First-principles data

AgRu₇ (space group Fm3̄m, No. 225); DFT (PBEsol); formation energy from the elements: 0.38 eV per atom